Calculated properties

HfSn3SSe7 (P3m1) | DFT (LDA) | volume per atom: 24 Å3/atom
hexagonal NaLuO2 (P6_3/mmc), at p = 6 GPa | DFT (PBEsol) (remark: without LO-TO splitting) | highest-frequency Γ mode without LO–TO splitting: 532 cm⁻¹
trigonal BaAlAs2O8 (P-3m1) | MACE-MPA-0 (machine-learned potential) | lowest ω_opt(Γ) (< 0 if imaginary): -78.37 cm⁻¹
orthorhombic CoSn4 (Ccce) | PBEsol+DMFT | highest long-lived on-site d-electron moment in the paramagnetic (PM) phase: 0.098 Bohr magnetons | highest instantaneous on-site magnetic moment of the d electrons: 1.353 Bohr magnetons | quasiparticle mass enhancement factor m*/m_b: 1.141
rhombohedral PtNi (R-3m), biaxially strained by +0.5% in the (11-20) plane | MEAM (force field) (remark: without LO-TO splitting) | highest-frequency Γ mode without LO–TO splitting: 226 cm⁻¹
tetragonal WRu3Al2 (P4/mmm), biaxially strained by -2% in the (100) plane | PET-OMat-S (machine-learned potential) | direction-averaged in-plane stress σ_ip (positive for tension): -6.555 GPa
monoclinic ordered ZnS0.25Se0.5Te0.25 (Cm) | SevenNet-0 (machine-learned potential) | volume per atom: 24 Å3/atom
orthorhombic Ir2In2B (Immm), at p = 3 GPa | DFT (r2SCAN) (remark: without LO-TO splitting) | highest-frequency Γ mode without LO–TO splitting: 627 cm⁻¹
KCdIrH6 (F-43m) | hybrid DFT (HSE06) (remark: without LO-TO splitting) | highest-frequency Γ mode without LO–TO splitting: 2089 cm⁻¹
HfPtNi2 (P4/mmm) | DFT (r2SCAN) | density of electronic states g(E) within roughly 0.2 eV on either side of the Fermi level: 0.241 states/eV per atom | ⟨v_F⟩: 2.825 10⁵ m/s
tetragonal Ti3InSi2 (P4/mmm) | DFT (r2SCAN) | theoretical density: 5.492 g/cc | ⟨d_NN⟩: 2.716 Å | a-axis lattice constant: 2.837 Å | c lattice constant: 11.81 Å | ⟨d_NN⟩ (Si site, 12-fold coordination): 2.750 Å
tetragonal AuAsO4 (I-4) | HSEsol | calculated direct band gap: 4.008 eV | hole effective mass (harmonic mean over directions): 3.147 m_0
monoclinic NiAuBi3 (P2_1/m), [010], [001] shear strain component = +2.25% | HISS | calculated band gap: 0.0 eV
tetragonal SnAlSe (P4/nmm) | optB88-vdW | density of electronic states g(E) within roughly 0.2 eV on either side of the Fermi level: 0.386 states/eV per atom
hexagonal Zr6NiGa2 (P-62m), at p = 2 GPa | hybrid DFT (HSE06) | calculated band gap: 0.0 eV
tetragonal Pt2AgAu5 (I4/mmm) | PET-OMAD-S (machine-learned potential) | volume per atom: 16 Å3/atom